Computed values

| Crystal | Method | Remark | Valence-band edge of the bottom layer above that of the top layer [eV] |
|---|---|---|---|
| Mo0.25W0.75Se2 on InSe | r²SCAN+rVV10 with HSE06 band edges | this method failed a lab check: barrier for holes | -1.09 |
| Mo0.5W0.5Se2 on MoSeS | r²SCAN+rVV10 with HSE06 band edges | this method failed a lab check: barrier for holes | -0.832 |
| HfNBr on MoSe2 | r²SCAN+rVV10 with HSE06 band edges | this method failed a lab check: barrier for holes | 1.38 |
| 2D heterostructure CaI₂/PdS₂ | r²SCAN+rVV10 with HSE06 band edges | this method failed a lab check: barrier for holes | 0.914 |
| 2D heterostructure Mo₀.₂₅W₀.₇₅Se₂/HfSSe | r²SCAN+rVV10 with HSE06 band edges | this method failed a lab check: barrier for holes | -0.809 |
| 2D heterostructure ZrSSe/WSTe | r²SCAN+rVV10 with HSE06 band edges | unreliable, as it has next to no gap; this method failed a lab check: barrier for holes | 1.10 |
| WSTe on PtSSe | r²SCAN+rVV10 with HSE06 band edges | this method failed a lab check: barrier for holes | -1.30 |
| 2D heterostructure Sb₂Te₃/GaTe | r²SCAN+rVV10 with HSE06 band edges | this method failed a lab check: barrier for holes | -0.500 |